DFT results

* InAl3As4 [P-43m], point defect Ga_In, ordered alloy: HSE06 only thermodynamically stable charge state 0.00 e